stibnite Sb2S3 (Pnma), Hf on Sb's site, on the 4c site with 5 S neighbours at a mean 2.70 Å | DD-RSH-CAM | dNN(Hf–S) at q = +1 2.49 Å | off-center distance of the Hf dopant, charge state +1 0.13 Å | dNN(Hf–S) at q = -1 2.59 Å | off-center distance of the Hf dopant, charge state -1 0.32 Å
clean Ta(110) surface, surface Ta atom (bonded to 10 Ta, and to Cl of the adsorbate; level with the adsorbate-free surface's top heavy atom; one of 3 alike) beside reacted SiMe3Cl (split into C3H9Si (on Ta) and Cl (on Ta)), coverage 0.81 per nm² | RPBE ΔSCF on r2SCAN+rVV10 geometries (remark: its lab check passed, but had no case like this; other products may be lower) | Ta 4f7/2 binding energy (referenced to the Fermi level, calibrated to one measured line) 22.01 eV | Ta 4f7/2 BE shift from the substrate signal 0.45 eV
In2O3 (Ia-3) with Sb on 1.56% of the In sites (4.8×10²⁰ cm⁻³), periodic array of neutral dopants, site beside 6 O, at the undoped r2SCAN lattice, no spin-orbit coupling | LAK on r2SCAN geometries (remark: not checked against measurements) | Fermi level position above the CBM (pristine host, same electron density, compensating jellium) 1.174 eV
a-Al2O3 functionalized with OH at 7.2 groups/nm², N atom (bonded to 2 C and Si, and to Al of the surface) of intact adsorbed SiH2(NEt2)2, coverage 0.45 per nm² | r2SCAN ΔSCF on r2SCAN+rVV10 geometries (remark: its lab check passed, but had no case like this; one small patch, and a learned potential made the glass; the surface is metastable, as it has a lower form) | N 1s BE (vs. E_vac of the adsorbate-free surface, one-point calibration to experiment) 404.42 eV
4H-SiC, nearest-neighbor Ti_Si–C_i pair, 4H polytype, charge +1, spin 1/2, on the quasi-cubic site of Si, about Cs symmetry, nucleus: Si with 4 C at 1.78 to 1.86 Å, 2.79 Å from the atom with the most spin | r2SCAN on HSE06 geometries (remark: this charge is never the stable one) | spin density integrated over the atom's Voronoi cell 0.047 electrons
aqueous-phase ligand substitution [Cu(H2O)6]²⁺ + C4H5NO4²⁻ → [Cu(C4H5NO4)(H2O)2] + 4 H2O, ligand, in any protonation state: L-aspartate | r2SCAN-D4/SMD//B3LYP-D4 with 12 explicit outer waters (remark: the same calculation in ωB97M-V/SMD missed its lab check; the method's mean absolute error on like measurements is 2.9 log units) | log10 of the association constant at 25 °C 16.9
step (CH3)3CNH2* + O* → CH3C(CH2)(CH3)NH2* + OH* on Ru(0001) with a preadsorbed O coverage of 9.8 nm⁻², 1.02 nm² cell | r2SCAN+rVV10//rev-vdW-DF2 (remark: the same calculation in rev-vdW-DF2 missed its lab check on clean surfaces' barriers) | activation energy relative to the separately adsorbed reactants 1.65 eV | ΔETS relative to the clean surface (gas-phase reference for both) 0.83 eV
gaseous Cr2(C11H19N2)4 (C11H19N2 has SMILES CC(C)(C)c1cc(C(C)(C)C)[n-]n1), from the crystal with space group P2/c, 4 formula units per primitive cell | r2SCAN on an unrelaxed geometry taken from a crystal (remark: the crystal's bond lengths may be wrong, to judge by measurements) | energy of the S = 4 state relative to the broken-symmetry S = 0 state 60 kJ/mol | energy of the S = 3 state relative to the broken-symmetry S = 0 state 87 kJ/mol | energy of the broken-symmetry S = 1 state relative to the broken-symmetry S = 0 state 120.0 kJ/mol | energy of the S = 2 state relative to the broken-symmetry S = 0 state 148 kJ/mol | energy of the S = 5 state relative to the broken-symmetry S = 0 state 485 kJ/mol | energy of the S = 0 state relative to the broken-symmetry S = 0 state 535 kJ/mol
bare (111) surface of cubic bixbyite In2O3, surface In atom (bonded to 5 O, and to Cl of the adsorbate; 1.1 Å below the adsorbate-free surface's top heavy atom; one of 3 alike) beside reacted HfCl4 (split into Cl3Hf (on In and O) and Cl (on In)), coverage 0.56 per nm² | r2SCAN ΔSCF on r2SCAN+rVV10 geometries (remark: its lab check passed, but had no case like this; its calibration, in a metal, may not carry over; other products may be lower) | In 3d5/2 BE (vs. E_vac of the adsorbate-free surface, one-point calibration to experiment) 449.84 eV
diamond-cubic Ge, nearest-neighbor Al_Ge–Bi_Ge pair, at the measured lattice, charge 0, atom: Al with 3 Ge at 2.42 Å and 1 Bi at 2.68 Å, part of the defect | PBEsol ΔSCF on r2SCAN geometries (remark: such values missed their lab check, which had only other elements; one k-point can split like atoms by about 0.3 eV) | Al 2p binding energy minus that of aluminum substituting for germanium in charge state -1 0.42 eV
bare Pt(111), Ti atom (in Cl2Ti; bonded to 2 Cl, and to 4 Pt of the surface) of the adsorbed product of the step TiCl3* → TiCl2* + Cl* (earlier: TiCl4 dissociates at its bond to Cl), coverage 0.94 per nm² | r2SCAN on r2SCAN+rVV10 geometries (remark: the program warned about the relaxation's electronic state; the product may have lower forms) | ground-state Bader charge of Ti 1.77 e | Bader atomic charge q(Ti) in the core-hole final state, hole charge counted 1.43 e | adsorbate Bader electron gain in the core-hole state (overstates charge transfer) 1.19
amorphous phase of In-Ga-Zn-O with 2:2:1 cation stoichiometry, O atom (of a hydroxyl; neighbours In at 2.32 Å (which has 6 O), In at 2.34 Å (5 O), In at 2.35 Å (6 O); H at 0.989 Å; 0.99 Å from the defect) at interstitial H (charge +1; as a hydroxyl; nearest metals In at 2.7 Å, Zn at 2.9 Å, In at 3.0 Å, Zn at 3.0 Å and In at 3.0 Å), 1 eV broadening, energy scale calibrated to ZnO's measured peak | r2SCAN with a full core hole (remark: not checked against measurements; a learned potential made the glass; includes a lasting rearrangement of the glass) | oxygen K-edge photoabsorption cross section at peak 1 of 3 0.68 Mb | maximum cross-section σ_max of O K-edge absorption peak 2 of 3 1.42 Mb | peak absorption cross section σ_peak at the oxygen K edge (3rd peak out of 3) 0.53 Mb
clean rutile-type GeO2(110), etch step CH3F(g) → CH3 (on 1 O) + F (on 1 Ge) (CH3F breaking its C-F bond), 1.07 nm² cell | transition-state theory on HSE06-D3(BJ)//r2SCAN+rVV10 (remark: not checked against measurements; sensitive to the slab's thickness) | log10 of the rate of passage through the TS in s⁻¹ per free site from the gas-phase reactant at 1 Torr and 250 °C -7.7 | log10 of the rate of passage through the TS in s⁻¹ per free site from the gas-phase reactant at 1 Torr and 600 °C -3.5 | log10 of the rate constant in s⁻¹ for reaction from the adsorbed state at 25 °C -15.2 | log10 of the rate constant in s⁻¹ for reaction from the adsorbed state at 250 °C -3.3 | log10 of the rate constant in s⁻¹ for reaction from the adsorbed state at 600 °C 3.2
OH-covered a-InGaZnO4 with 6.9 OH sites per nm², reaction O-H* + Sn(iPr)(NMe2)3 → O-Sn(iPr)(NMe2)2* + HNMe2 (first ligand exchange), 1.16 nm² cell | r2SCAN+rVV10 (remark: one patch of a glass that a learned potential made) | TS bond length of the new H-N bond 1.38 Å | TS bond length of the new Sn-O bond 2.22 Å | saddle-point distance R(O···H) of the bond broken in the reaction 1.13 Å | saddle-point distance R(Sn···N) of the bond broken in the reaction 2.22 Å | lower bound on the magnitude of the unstable-mode frequency at the transition state 546 1/cm
Ni(CH2CHCH2)2* → Ni(CH2CHCH2)(CH2CHCH)* + H* on Ni-precovered Al/Ni-terminated NiAl(110) (22.4 Ni/nm²), 0.94 nm² cell | rev-vdW-DF2 (remark: this method missed its lab check on clean surfaces' barriers; the surface itself rearranges; it binds differently on the clean surface) | ΔETS relative to the clean surface (gas-phase reference for both) -2.14 eV
amorphous phase of In-Ga-Zn-O with 5:1:3 cation stoichiometry, O atom (bonded to 3 In and 1 Zn; 2.57 Å from the defect) at an O vacancy with one H 3.7 Å away (charge +1; as H on metal; the missing O was bonded to 3 In and 1 Zn; the metals nearest to the vacant site are Zn at 1.6 Å, In at 2.1 Å, In at 2.6 Å, Zn at 3.0 Å and In at 3.0 Å) | r2SCAN (remark: such values missed their lab check; a learned potential made the glass) | ¹⁷O quadrupolar coupling constant C_Q 2.38 MHz | EFG asymmetry parameter η 0.12